crystal & system & functional & remark & net reaction energy with reactants and products at infinite separation [eV] \\
\hline
amorphous HfO$_2$ surface with 6.7 F atoms per nm² & reaction [C2H6N]* + MoCl5 → Cl* + [C2H6N]MoCl4 at a full inhibitor layer of (dimethylamino)trimethylsilane (bound by SiMe3(NMe2) + F* → C2H6N* + SiC3H9F; 2.5 per nm²), surface cell area 1.19 nm² & r²SCAN+rVV10 & not checked against measurements; one patch of a glass that a learned potential made; other bonds change too; the slab has a lower form & -1.00 \\